Calculated properties

crystal	system	theory	remark	solute segregation energy to the energetically preferred site from a substitutional site in bulk RuAl (negative if bound) [eV]
substitutional Ag at the Ru site of the Σ5 (310)[001] symmetric tilt grain boundary in CsCl-type RuAl	solute concentration at the boundary of 1 atom/0.84 nm²	DFT (PBEsol)	not checked against measurements	-0.02